Computed values

| Crystal | Space group | System | Method | Remark | Result | expt. |
|---|---|---|---|---|---|---|
| PtNiGeSi | P21/m | (010) surface, 3.5 Å film | r²SCAN | doubtful | mean density of states in a window of roughly ±0.2 eV centred on EF 0.323 states/eV per atom | - |
| CdI2-type HfS₂ | - | isolated sheet, 3 monolayers | optB86b-vdW | - | ionisation energy 6.45 eV | - |
| ZnAl | R-3m | neutral Al vacancy, 50-atom cell, Zn-rich | PET-OMAD-S (machine-learned potential) | - | formation enthalpy 0.54 eV | - |
| SbVC₂ | R3m | isolated sheet, 2 monolayers | PBE+D3(BJ) | - | energy of cleavage 0.46 J/m2 | - |
| HfSnGeSiO₈ | P1̄ | - | MACE-MPA-0 (machine-learned potential) | - | isotropic aggregate VS 4.111 km s⁻¹; Debye temperature derived from elastic moduli 618.9 K | - |
| Li₉Si₄ | P6₃/mmc | - | GGA-PBE | - | formation energy from the elements -0.25 eV/atom | - |
| LaB₆(111) | Pm3̄m | 4.8 Å slab | r²SCAN | doubtful: it includes the strain energy of another functional's geometry | surface energy 1.71 J/m2 | - |
| Li₂AuP | P3̄m1 | neutral vacant Au site, +1.2% biaxial strain in the (0001) plane of the ordered structure, 72-atom supercell | RPBE+D3 | - | mean density of states in a window of roughly ±0.4 eV centred on EF 0.084 states/eV per atom | - |
| rock-salt BaS(110) | - | 13.7 Å slab | PBEsol+D3(BJ) | - | ionisation energy 3.83 eV | BaS (cubic, Fm-3m): ionisation energy = 4.9 eV (298 K, photoelectric threshold) |
| YScAlN₃(112̄0) | P3m1 | 4.8 Å slab | GGA-PBE | - | theoretical band gap 0.61 eV | - |
| zinc-blende GaAs | F-43m | (110) surface, 8.0 Å film | GGA-PBEsol | - | ionisation energy 4.99 eV | ionisation energy = 5.56 eV ((110) face) |
| VGe₂As | R3m | isolated sheet, 2 monolayers | LDA | - | mean density of states in a window of roughly ±0.2 eV centred on EF 0.556 states/eV per atom | - |
| NbWS₄ | Cm | isolated sheet, layer number N = 1 | GGA-PBE | doubtful: it includes the strain energy of another functional's geometry | formation energy from the elements -0.96 eV/atom | - |
| W4Ag | I4/mmm | - | GGA-PBEsol | - | lattice parameter a 3.224 angstrom; cell parameter along the c axis 15.37 angstrom | - |
| SbI₃ClF₇ | P1 | - | PBE+D3(BJ) | doubtful | volume 24.4 Å³/atom | - |
| Zr₃TiC₄ | Pm3̄m | neutral vacant C site (next to 6 Zr), supercell of 32 atoms | LDA | - | mean density of states in a window of roughly ±0.4 eV centred on EF 0.216 states/eV per atom | - |
| BiInSb2Te6 | Imm2 | neutral Te vacancy (site 6 of 6), 30-atom cell, from the pure elements | PET-OMat-S (machine-learned potential) | - | formation enthalpy -0.50 eV | - |
| HfCoNiSi2 | I-4m2 | (100) surface, 7.5 Å film | PET-OMat-S (machine-learned potential) | - | surface energy 2.18 J/m2 | - |
| HfSSe | P-6m2 | As substituting for Se, 1 in 8 | r2SCAN+D3(BJ) | doubtful | mean density of states in a window of roughly ±0.4 eV centred on EF 0.230 states/eV per atom | - |
| gamma-GaSe | - | isolated sheet, 4 monolayers | PBE+D3(BJ) | - | energy of cleavage 0.31 J/m2 | - |
| Cr2CoAl | F-43m | (110) surface, 6.1 Å film | GGA-PBE | doubtful | mean nearest-neighbour (NN) spacing 2.397 angstrom; slab thickness d between the centres of the outermost atoms 4.560 angstrom; smallest interatomic separation 2.343 angstrom | - |
| chalcopyrite AgGaSe₂(110) | - | 8.4 Å slab | GGA-PBEsol | - | mean nearest-neighbour (NN) spacing 2.422 angstrom; slab thickness d between the centres of the outermost atoms 7.365 angstrom; smallest interatomic separation 2.309 angstrom | - |
| In₄GaAs₅ | Imm2 | - | r²SCAN | - | volume 27.3 Å³/atom | - |
| ZrNi₄As₂(001) | P4₂/mnm | 3.7 Å slab | r²SCAN | - | electron work function 4.59 eV | - |
| Li | Fm3̄m | neutral Li self-interstitial, 36-site supercell, all Δμ = 0 relative to the elemental phases | PET-MAD-S 1.6 (machine-learned potential) | - | formation enthalpy 0.84 eV | - |
| TaNbO₅ | Pmc2₁ | N replacing O (site 1 of 5), N doping level: 5% | BLYP | - | total spin magnetic moment of the cell 1.008 μ_B; maximum atom-resolved spin moment 0.508 μ_B | - |
| YPtIn | P31m | neutral vacant Pt site (next to 6 In and 3 Y), 27-site supercell, all Δμ = 0 relative to the elemental phases | r²SCAN | - | formation enthalpy 1.98 eV | - |
| CuAlTe₂ | R3m | - | LDA | - | mean density of states in a window of roughly ±0.4 eV centred on EF 0.134 states/eV per atom | - |
| GaAlPSb(112̄0) | P3m1 | 16.4 Å slab | GGA-PBEsol | - | mean nearest-neighbour (NN) spacing 2.431 angstrom; slab thickness d between the centres of the outermost atoms 15.50 angstrom; smallest interatomic separation 2.317 angstrom | - |
| Sc₆AlInN₈ | P2/m | neutral vacant Sc site (site 1 of 4), 32-site supercell, all Δμ = 0 relative to the elemental phases | GGA-PBE | - | formation enthalpy 9.11 eV | - |
| Al₂PAs | P4̄m2 | Ti replacing Al (next to 4 P), 1 of 16 replaced | PW91 | doubtful: it includes the strain energy of another functional's geometry | substitution energy 0.93 eV | - |
| CoCu | P6̄m2 | neutral vacant Cu site, supercell of 36 atoms | GGA-PBEsol | - | mean outward relaxation of the nearest neighbours around the defect -0.033 angstrom; largest host-atom relaxation distance 0.042 angstrom | - |